{"compound": "Mg/Hf co-doped zinc-blende AlN (25% Mg and 25% Hf, as fractions of cation sites)", "system": "zero external stress, random alloy modelled by one Al₂₄Mg₁₂Hf₁₂N₄₈ SQS", "method": "DFT-PBEsol", "remark": "not checked against measurements", "energy relative to the wurtzite-type (B4) structure [meV per formula unit]": 38.8}
{"compound": "zb Al₀.₇₅Sc₀.₂₅N with 8.33% anion substitution by As", "system": "zero external stress, random alloy modelled by one Al₃₆Sc₁₂N₄₄As₄ SQS", "method": "DFT-PBEsol", "remark": "not checked against measurements", "energy relative to the wurtzite-type (B4) structure [meV per formula unit]": 104.2}
{"compound": "NaCl-type AlN with 4.17% Li and 8.33% Si substitution on the cation sublattice", "system": "zero external stress, random alloy modelled by one Al₄₂Si₄Li₂N₄₈ SQS", "method": "DFT (r2SCAN)", "remark": "the same calculation in r2SCAN+rVV10 missed its lab check", "energy relative to the wurtzite-type (B4) structure [meV per formula unit]": 371.4}
{"compound": "Li/Y co-doped zinc-blende ZnO (16.7% Li and 16.7% Y, as fractions of cation sites)", "system": "zero external stress, random alloy modelled by one Zn₃₂Li₈Y₈O₄₈ SQS", "method": "DFT (r2SCAN)", "remark": "not checked against measurements", "energy relative to the wurtzite-type (B4) structure [meV per formula unit]": 40.2}
{"compound": "NaCl-type GaN with Cr substituting 16.7% of the cations", "system": "zero external stress, random alloy modelled by one Ga₄₀Cr₈N₄₈ SQS", "method": "r2SCAN+rVV10", "remark": "this method missed its lab check; an electronic state is unsure", "energy relative to the wurtzite-type (B4) structure [meV per formula unit]": 506.4}
{"compound": "AlN, layered hexagonal, buckling suppressed by constraint, cation-site dopants Mg (8.33%) and Sn (8.33%)", "system": "zero external stress, random alloy modelled by one Al₄₀Mg₄Sn₄N₄₈ SQS", "method": "DFT-PBEsol", "remark": "not checked against measurements", "energy relative to the wurtzite-type (B4) structure [meV per formula unit]": 188.0}
{"compound": "vacancy-compensated Li-doped zinc-blende ZnO (4.17% of cation sites substituted, 2.08% of O sites vacant)", "system": "zero external stress, random alloy modelled by one Zn₄₆Li₂O₄₇ SQS", "method": "DFT (LDA)", "remark": "not checked against measurements", "energy relative to the wurtzite-type (B4) structure [meV per formula unit]": 13.2}
{"compound": "NaCl-type AlN with Fe substituting 16.7% of the cations", "system": "zero external stress, random alloy modelled by one Al₄₀Fe₈N₄₈ SQS", "method": "DFT (LDA)", "remark": "the same calculation in r2SCAN+rVV10 missed its lab check; an electronic state is unsure; a structure has almost no gap, so the k-mesh may be too coarse", "energy relative to the wurtzite-type (B4) structure [meV per formula unit]": 0.2}
{"compound": "Mg-doped rocksalt GaN with 18.8% cation substitution and charge-compensating vacancies on 6.25% of the nitrogen sites", "system": "zero external stress, random alloy modelled by one Ga₃₉Mg₉N₄₅ SQS", "method": "DFT (r2SCAN)", "remark": "the same calculation in r2SCAN+rVV10 missed its lab check", "energy relative to the wurtzite-type (B4) structure [meV per formula unit]": 488.6}
{"compound": "Ca-doped rocksalt GaN with 18.8% cation substitution and charge-compensating vacancies on 6.25% of the nitrogen sites", "system": "zero external stress, random alloy modelled by one Ga₃₉Ca₉N₄₅ SQS", "method": "DFT-PBEsol", "remark": "the same calculation in r2SCAN+rVV10 missed its lab check", "energy relative to the wurtzite-type (B4) structure [meV per formula unit]": 397.0}
{"compound": "NaCl-type AlN with 2.08% Li and 4.17% Hf substitution on the cation sublattice", "system": "zero external stress, random alloy modelled by one Al₄₅Hf₂LiN₄₈ SQS", "method": "DFT (LDA)", "remark": "the same calculation in r2SCAN+rVV10 missed its lab check", "energy relative to the wurtzite-type (B4) structure [meV per formula unit]": 157.7}
{"compound": "layered hexagonal (held flat) ZnO with La on 12.5% of the cation sites and compensating vacancies on 6.25% of the cation sites", "system": "stress-free, one quasi-random Zn39La6O48 cell", "method": "DFT-PBEsol", "remark": "not checked against measurements", "energy relative to the wurtzite-type (B4) structure [meV per formula unit]": 139.9}